Computed values

* columbite CoNb2O6: r²SCAN+U r2SCAN+U BTE phonon MFP at 50% thermal conductivity accumulation at 300 K 33.5 nm, four-phonon scattering fraction for heat-carrying modes at 300 K from the Boltzmann transport equation with r2SCAN+U 4.2 %
* triclinic CuZn2(AsO4)2 (#2): r²SCAN+U r2SCAN+U BTE phonon MFP at 50% thermal conductivity accumulation at 300 K 34.5 nm, four-phonon scattering fraction for heat-carrying modes at 300 K from the Boltzmann transport equation with r2SCAN+U 8.0 %, ratio of polycrystalline (50 nm grains) to single-crystal lattice thermal conductivity at 300 K in r2SCAN+U 58.1 %
* ZnNi4O5 (C2/m): r²SCAN+U r2SCAN+U BTE phonon MFP at 50% thermal conductivity accumulation at 300 K 117.4 nm, four-phonon scattering fraction for heat-carrying modes at 300 K from the Boltzmann transport equation with r2SCAN+U 8.2 %
* FeTi2O5 (Cmcm): r²SCAN+U r2SCAN+U BTE phonon MFP at 50% thermal conductivity accumulation at 300 K 53.2 nm, four-phonon scattering fraction for heat-carrying modes at 300 K from the Boltzmann transport equation with r2SCAN+U 8.0 %, ratio of polycrystalline (50 nm grains) to single-crystal lattice thermal conductivity at 300 K in r2SCAN+U 54.5 %
* orthorhombic ScCrO3 (#62): r²SCAN+U r2SCAN+U BTE phonon MFP at 50% thermal conductivity accumulation at 300 K 19.9 nm, four-phonon scattering fraction for heat-carrying modes at 300 K from the Boltzmann transport equation with r2SCAN+U 15.0 %
* orthorhombic V2SiO5 (#70): r²SCAN+U r2SCAN+U BTE phonon MFP at 50% thermal conductivity accumulation at 300 K 19.4 nm, four-phonon scattering fraction for heat-carrying modes at 300 K from the Boltzmann transport equation with r2SCAN+U 6.9 %, enhancement of lattice thermal conductivity by isotopic purification at 300 K (r2SCAN+U) 0.12 %
* monoclinic Sm2NiPtO6 (#14): r²SCAN+U r2SCAN+U BTE phonon MFP at 50% thermal conductivity accumulation at 300 K 51.8 nm, four-phonon scattering fraction for heat-carrying modes at 300 K from the Boltzmann transport equation with r2SCAN+U 6.2 %, ratio of polycrystalline (50 nm grains) to single-crystal lattice thermal conductivity at 300 K in r2SCAN+U 53.2 %
* orthorhombic NaGdTi2O6 (#31): r²SCAN+U r2SCAN+U BTE phonon MFP at 50% thermal conductivity accumulation at 300 K 22.2 nm, four-phonon scattering fraction for heat-carrying modes at 300 K from the Boltzmann transport equation with r2SCAN+U 6.8 %
* Sr2CuTeO6 (I4/m): r²SCAN+U r2SCAN+U BTE phonon MFP at 50% thermal conductivity accumulation at 300 K 11.7 nm, four-phonon scattering fraction for heat-carrying modes at 300 K from the Boltzmann transport equation with r2SCAN+U 13.0 %
* orthorhombic LiNi2O4 (#74): r²SCAN+U r2SCAN+U BTE phonon MFP at 50% thermal conductivity accumulation at 300 K 88.4 nm, relative weight of four-phonon (4ph) interactions in the overall scattering of heat-conducting phonons at 300 K from r2SCAN+U 2.02 %
* orthorhombic Cu2FeO4 (#74): r²SCAN+U r2SCAN+U BTE phonon MFP at 50% thermal conductivity accumulation at 300 K 65.8 nm, four-phonon scattering fraction for heat-carrying modes at 300 K from the Boltzmann transport equation with r2SCAN+U 8.9 %
* triclinic CuWO4: r²SCAN+U r2SCAN+U BTE phonon MFP at 50% thermal conductivity accumulation at 300 K 30.7 nm, four-phonon scattering fraction for heat-carrying modes at 300 K from the Boltzmann transport equation with r2SCAN+U 12.0 %